Computed values

Crystal & Case & Method & Remark & Lowest-formation-energy charge state across the whole amorphous InGaZn$_{4}$O$_{7}$ band gap [e] \\
\hline
C_i point defect near the interface of a-HfO$_{2}$ on a-InGaZn$_{4}$O$_{7}$ & 1.1 Å into the amorphous InGaZn4O7 from interface 2, bonded to 3 O at charge +4, bonded to 1 In + 2 O at charge 0 & HSE & one site in one model; shallow levels aren't counted; its depth differs with its charge & 4 \\
Ga_i point defect near the interface of a-Al$_{2}$O$_{3}$ on a-InGaZn$_{4}$O$_{7}$ & 6.7 Å into the amorphous InGaZn4O7 from interface 2, bonded to 5 O at charge +3 & r²SCAN & one site in one model; shallow levels aren't counted; includes a wider rearrangement of the stack; the defect moves or rebonds away from this site & 3 \\